According to DFT (r2SCAN), Pd migration by the vacancy mechanism in OsAl [Pm-3m] (on Os's site, paired with a vacancy of Os) (remark: not checked against measurements; an upper bound; activation energies built on it missed their lab check) has a migration barrier (in all three dimensions) of 3.06 eV and a top of the highest hop in which the guest moves (above the lowest guest-vacancy pair) of 2.18 eV.
At the DFT (r2SCAN) level, diffusion of the pair of substitutional Cu and a vacancy on Si sites in bulk C11b MoSi2 (remark: not checked against measurements) shows a migration barrier of 0.59 eV.
According to DFT (r2SCAN), diffusion of the pair of substitutional Sn and a vacancy on Cu sites along the (112)[1-10] symmetric tilt grain boundary in θ-CuAl2 (remark: not checked against measurements; the defect's lowest form includes an antisite, and might come apart; a path might leave an antisite behind; a lower path may exist) has a migration barrier (along [1-10]) of 2.20 eV, a migration barrier (along [11-1]) of 2.20 eV, a migration barrier in the easiest direction minus the bulk's of 0.88 eV and a migration barrier in the easiest direction minus the bulk's, plus the segregation energy of 0.13 eV.
According to RPBE, diffusion of the Si self-interstitial along the coincidence interface of Si-terminated NiSi2(111) with N-terminated TiN(111) (7:12 heterointerface supercell, azimuthal angle 10.9°, misfit strain of -2.8% and -2.8% accommodated in TiN) (remark: the same calculation in r2SCAN missed its lab check; an idealized interface) has a migration barrier (along [-101]) of 1.23 eV and a migration barrier (along [1-21]) of 1.23 eV.
At the HSE06 on r2SCAN geometries level, Al migration by the vacancy mechanism in HfC [Fm-3m] (on Hf's site, paired with a vacancy of Hf) (remark: not checked against measurements; a lower path may be missing; a hybrid on so coarse a k-mesh is unreliable in a metal; activation energies built on it missed their lab check) shows a migration barrier (in all three dimensions) of 5.23 eV.
According to RPBE on r2SCAN geometries, Cr migration by the vacancy mechanism in V2N [P-31m] (on V's site, paired with a vacancy of V) (remark: not checked against measurements; activation energies built on it missed their lab check) has a migration barrier (within the (001) plane) of 2.44 eV, a upper bound on the migration barrier (in all three dimensions) of 2.65 eV and a top of the highest hop in which the guest moves (above the lowest guest-vacancy pair) of 2.44 eV.
At the DFT (r2SCAN) level, Bi migration by the vacancy mechanism in NbSi2 [P6222] (on Si's site, paired with a vacancy of Si) (remark: not checked against measurements; activation energies built on it missed their lab check) shows a migration barrier (along [001]) of 1.30 eV, a upper bound on the migration barrier (in all three dimensions) of 1.47 eV and a top of the highest hop in which the guest moves (above the lowest guest-vacancy pair) of 0.59 eV.
According to RPBE on r2SCAN geometries, migration of the Li interstitial in B2Ta [P6/mmm] (remark: not checked against measurements) has a migration barrier (within the (001) plane) of 1.32 eV, a migration barrier (in all three dimensions) of 1.97 eV, a solution energy at the highest saddle (against bulk Li) of 7.02 eV, an energy of the true interstitial above the lowest form, where it takes a host atom's site of 0.91 eV and a migration barrier as a true interstitial, never resting on a host atom's site of 0.40 eV.
At the PBEsol on r2SCAN geometries level, migration of the Be interstitial in Si2Ti [Cmcm] (setting with a shortest and b longest) (remark: not checked against measurements) shows a migration barrier (along [001]) of 2.34 eV, a migration barrier (within the (010) plane) of 2.43 eV, a migration barrier (in all three dimensions) of 2.68 eV and a solution energy at the highest saddle (against bulk Be) of 4.06 eV.
At the DFT (r2SCAN) level, Zr diffusion via vacancies in CMo [P-6m2] (substitutional on the Mo site, paired with V_Mo) (remark: not checked against measurements; activation energies built on it missed their lab check) shows a migration barrier (within the (001) plane) of 3.02 eV, a upper bound on the migration barrier (in all three dimensions) of 3.08 eV and a top of the highest hop in which the guest moves (above the lowest guest-vacancy pair) of 1.51 eV.
According to DFT (r2SCAN), diffusion of the interstitial C along the Σ5 (210)[001] symmetric tilt grain boundary in fluorite NiSi2 (remark: not checked against measurements) has a migration barrier (along [001]) of 2.32 eV, a migration barrier (along [1-20]) of 2.32 eV, a migration barrier in the easiest direction minus the bulk's of 1.76 eV and a migration barrier in the easiest direction minus the bulk's, plus the segregation energy of -1.13 eV.
According to PBEsol on r2SCAN geometries, Hf diffusion via vacancies in NTa2 [P-31m] (substitutional on the Ta site, paired with V_Ta) (remark: not checked against measurements; activation energies built on it missed their lab check) has a migration barrier (within the (001) plane) of 3.70 eV, a upper bound on the migration barrier (in all three dimensions) of 4.37 eV and a top of the highest hop in which the guest moves (above the lowest guest-vacancy pair) of 3.58 eV.